Task: estimate the SCAN result for a 2D slab of thallium rhenium bromide (Tl₂ReBr₆) (C2/m) (2 layers) (remark: not the ground state).
Answer: largest spin moment on one atom 2.391 μB

Task: estimate the DFT-HSE06 result for the (100) surface of orthorhombic LuFeO3 (Pnma) (5.5 Å film) (remark: doubtful: the result may have an error that comes from the set-up or the analysis).
Answer: largest spin moment on one atom 4.001 μB

Task: estimate the PBEsol+SOC result for a P dopant on a Mg site (site 1 of 2) in β-MgMoO₄ (C2/m) (25% P) (remark: doubtful: differences from other cells or methods may come from unequal k-meshes, smearings or other settings).
Answer: largest spin moment on one atom 0.660 μB

Task: estimate the DFT-PBEsol result for a C dopant on an O site (site 3 of 3) in calcium vanadium oxide (CaV₂O₆) (C2/m) (1 in 18) (remark: doubtful: differences from other cells or methods may come from unequal k-meshes, smearings or other settings).
Answer: largest spin moment on one atom 0.663 μB